DFT results

Q: What does r2SCAN give for Ag3TlBi2O6 (space group C2/m)?
A: The harmonic average of the effective mass of holes over crystal directions is 1.648 m₀ and the maximum phonon frequency at Γ (simulation cell) is 545.6 cm⁻¹.

Task: estimate the r2SCAN result for tetragonal Sr<sub>2</sub>SeF<sub>2</sub> (space group #139).
Answer: harmonic average of the effective mass of holes over crystal directions 0.889 m₀

Task: estimate the r2SCAN result for orthorhombic MgScGaO<sub>4</sub> (space group #74) (remark: doubtful).
Answer: harmonic average of the effective mass of holes over crystal directions 1.129 m₀

Q: What does PBEsol give for trigonal Zn<sub>6</sub>SeTe<sub>5</sub> (space group #156)?
A: The harmonic average of the effective mass of holes over crystal directions is 0.220 m₀, the arithmetic mean of the Voigt and Reuss shear moduli is 24.06 GPa, the Hill-averaged Young's modulus is 62.49 GPa, the c<sub>11</sub> is 85.75 GPa and the c<sub>12</sub> is 38.36 GPa.

Q: What does PBEsol give for Mg2Cd3SSe4 (space group Imm2)?
A: The harmonic average of the effective mass of holes over crystal directions is 0.333 m₀, the arithmetic mean of the Voigt and Reuss shear moduli is 15.56 GPa, the Hill-averaged Young's modulus is 42.41 GPa, the Poisson's ratio ν<sub>H</sub> in the Hill approximation is 0.363 and the speed of sound (longitudinal, polycrystalline) is 3.976 km/s.

Task: estimate the r²SCAN+D3(BJ)-ATM result for monoclinic FrAgCu<sub>2</sub>Te<sub>2</sub> (space group #12).
Answer: harmonic average of the effective mass of holes over crystal directions 0.484 m₀ and maximum phonon frequency at Γ (simulation cell) 285.4 cm⁻¹

Q: What does PBEsol give for rhombohedral ordered Cd<sub>0.25</sub>Zn<sub>0.75</sub>Se<sub>0.75</sub>Te<sub>0.25</sub> (space group #160)?
A: The harmonic average of the effective mass of holes over crystal directions is 0.199 m₀, the arithmetic mean of the Voigt and Reuss shear moduli is 22.99 GPa, the Hill-averaged Young's modulus is 60.81 GPa, the c<sub>11</sub> is 94.54 GPa and the c<sub>12</sub> is 43.20 GPa.

Task: estimate the r2SCAN result for cubic MgHfF<sub>6</sub> (space group #225) (remark: doubtful).
Answer: harmonic average of the effective mass of holes over crystal directions 3.403 m₀

Q: What does PBEsol give for orthorhombic ordered Cd<sub>0.25</sub>Zn<sub>0.75</sub>Te<sub>0.75</sub>Se<sub>0.25</sub> (space group #25)?
A: The harmonic average of the effective mass of holes over crystal directions is 0.466 m₀, the arithmetic mean of the Voigt and Reuss shear moduli is 21.57 GPa, the Hill-averaged Young's modulus is 56.58 GPa, the maximum phonon frequency at Γ (simulation cell) is 197.0 cm⁻¹, the E<sub>mix</sub> (ref. CdZn<sub>3</sub>Se<sub>4</sub> and CdZn<sub>3</sub>Te<sub>4</sub>, both Pmm2) is 17.36 meV atom⁻¹ and the Poisson's ratio ν<sub>H</sub> in the Hill approximation is 0.311.

Task: estimate the r2SCAN result for Y3LuNi4Sb4 (space group P-43m).
Answer: harmonic average of the effective mass of holes over crystal directions 0.222 m₀, maximum phonon frequency at Γ (simulation cell) 209.0 cm⁻¹ and E<sub>mix</sub> (ref. YNiSb and LuNiSb, both F-43m) 2.338 meV atom⁻¹

Q: What does AM05 give for tetragonal MgGa<sub>2</sub>SiSb<sub>4</sub> (space group #121) (remark: doubtful: the gap is so narrow that the bands may be inverted)?
A: The harmonic average of the effective mass of holes over crystal directions is 0.057 m₀.

Task: estimate the optB88-vdW result for Li2AgPS4 (space group I-42m).
Answer: harmonic average of the effective mass of holes over crystal directions 1.043 m₀